DFT results

## clean tungsten (110) surface, tetrakis(dimethylamido)zirconium adsorbed on a full inhibitor layer of butanethiol (bound by BuSH → C4H9* + S* + ½ H2; 2.7 per nm²), less one molecule per cell,, simulation cell cross-section 1.48 nm²
r²SCAN+rVV10 results
remark: not checked against measurements; its electronic state is in doubt
molecular E_ads, negative for exothermic adsorption: -1.11 eV

## amorphous Al2O3 with 7.2 OH per nm², bis(ethylcyclopentadienyl)ruthenium adsorbed on a full inhibitor layer of bis(dimethylamino)dimethylsilane (bound by SiMe2(NMe2)2 + H* → SiC4H12N* + C2H7N; 1.8 per nm²), less one molecule per cell,, 1.11 nm² cell
r²SCAN+rVV10 results
remark: not checked against measurements; one patch of a glass that a learned potential made; the slab has a lower form
molecular E_ads, negative for exothermic adsorption: -1.17 eV

## amorphous SiO2 with 4.1 OH/nm², bis(cyclopentadienyl)ruthenium adsorbed on a full inhibitor layer of butylphosphonic acid (bound by BuPO3H2 + OH* → PC4H10O3* + H2O; 3.4 per nm²), simulation cell cross-section 1.45 nm²
r²SCAN+rVV10 results
remark: not checked against measurements; one patch of a glass that a learned potential made; the slab has a lower form
molecular E_ads, negative for exothermic adsorption: -0.81 eV

## clean molybdenum (110) surface, MoCl5 adsorbed on a full inhibitor layer of butylphosphonic acid (bound by BuPO3H2 → PC4H10O3* + ½ H2; 5.9 per nm²), simulation cell cross-section 1.54 nm²
rev-vdW-DF2//r²SCAN+rVV10 results
remark: not checked against measurements; the adsorbed precursor is ionized, so this holds only at about one per cell
molecular E_ads, negative for exothermic adsorption: -1.32 eV

## amorphous Ta2O5 with 4.7 OH/nm², tricarbonyl(trimethylenemethane)ruthenium adsorbed on a full inhibitor layer of aniline (bound by aniline + OH* → C6H6N* + H2O; 3.9 per nm²), less one molecule per cell,, simulation cell cross-section 1.27 nm²
optB88-vdW//r²SCAN+rVV10 results
remark: not checked against measurements; one patch of a glass that a learned potential made; the slab has a lower form
molecular E_ads, negative for exothermic adsorption: -0.77 eV

## amorphous MoO3 with 4.1 OH/nm² (model of the native oxide on Mo), MoCl5 adsorbed on a full inhibitor layer of aniline (bound by aniline + OH* → C6H6N* + H2O; 2.7 per nm²), less one molecule per cell,, simulation cell cross-section 1.46 nm²
HSE06-D3(BJ)//r²SCAN+rVV10 results
remark: not checked against measurements; one patch of a glass that a learned potential made
molecular E_ads, negative for exothermic adsorption: -1.88 eV

## hydroxylated ZrO2(-111) in the monoclinic phase, with 4.5 bridging OH/nm², dicarbonyl(cyclopentadienyl)(ethyl)ruthenium adsorbed, simulation cell cross-section 1.33 nm²
optB88-vdW//r²SCAN+rVV10 results
remark: not checked against measurements
molecular E_ads, negative for exothermic adsorption: -0.95 eV

## bare TiN(100), dicarbonyl(cyclopentadienyl)cobalt adsorbed, 1.16 nm² cell
optB88-vdW//r²SCAN+rVV10 results
remark: not checked against measurements; the adsorbed molecule has a nearly broken bond
molecular E_ads, negative for exothermic adsorption: -2.08 eV

## NH2/NH-terminated amorphous Si3N4 (4.3 NH2/nm², 4.3 NH/nm²), tricarbonyl(trimethylenemethane)ruthenium adsorbed on a full inhibitor layer of trichloro(propyl)silane (bound by Si(nPr)Cl3 + H* → SiC3H7Cl2* + HCl; 2.6 per nm²), less one molecule per cell,, simulation cell cross-section 1.16 nm²
ωB97M-V//r²SCAN+rVV10 results
remark: not checked against measurements; one patch of a glass that a learned potential made; the slab has a lower form
molecular E_ads, negative for exothermic adsorption: -0.57 eV

## Cu2O(100) with 5.6 bridging OH/nm² (model of native copper oxide), tricarbonyl(trimethylenemethane)ruthenium adsorbed, simulation cell cross-section 1.43 nm²
HSE06-D3(BJ)//r²SCAN+rVV10 results
remark: not checked against measurements
molecular E_ads, negative for exothermic adsorption: -0.81 eV

## amorphous HfO2 with 6.7 OH/nm², HfCl4 adsorbed on a full inhibitor layer of (dimethylamino)trimethylsilane (bound by SiMe3(NMe2) + H* → SiC3H9* + C2H7N; 2.5 per nm²), less one molecule per cell,, simulation cell cross-section 1.19 nm²
ωB97M-V//r²SCAN+rVV10 results
remark: not checked against measurements; includes a rearrangement of the surface; one patch of a glass that a learned potential made
molecular E_ads, negative for exothermic adsorption: -2.61 eV

## clean copper (111) surface, bis(ethylcyclopentadienyl)ruthenium adsorbed on a full inhibitor layer of pivalic acid (bound by tBuCOOH → C5H9O2* + ½ H2; 3.4 per nm²), less one molecule per cell,, simulation cell cross-section 1.48 nm²
r²SCAN+rVV10 results
remark: not checked against measurements; the inhibitors move aside, over an unknown barrier
molecular E_ads, negative for exothermic adsorption: -0.82 eV